DFT results

low-density amorphous structure of InGaZnO4 at 4.75 grams per cubic centimetre, O atom (bonded to 1 In and 2 Zn at 1.89 to 2.03 Å), pristine structure from quench run 7 | HSE06 on r2SCAN geometries (remark: such values missed their lab check; a learned potential made the glass) | C_Q(¹⁷O): 5.73 MHz
amorphous multicomponent oxide with In, Ga and Zn cations in a mole ratio of 3:1:1, O atom (bonded to 2 In and 1 Ga; 3.76 Å from the defect) at interstitial H (charge +1; as a hydroxyl; nearest metals Zn at 2.4 Å, Zn at 2.4 Å, In at 2.6 Å, Zn at 2.8 Å and Zn at 2.9 Å) | HSE06 on r2SCAN geometries (remark: such values missed their lab check; a learned potential made the glass) | C_Q(¹⁷O): -3.98 MHz